r2SCAN meta-GGA run on a-InGaZnO4 (cooling rate 270 K/ps), O atom (bonded to 2 In, 1 Ga and 1 Zn; 2.81 Å from the defect) at an O vacancy (charge +2; the missing O was bonded to 1 In, 1 Ga and 1 Zn; nearest metals Zn at 2.0 Å, In at 2.3 Å, Ga at 2.5 Å, Zn at 3.1 Å and In at 3.3 Å) (remark: such values missed their lab check; a learned potential made the glass) finished: NQCC C_Q for ¹⁷O = -2.85 MHz, asymmetry parameter of the nuclear quadrupole interaction = 0.21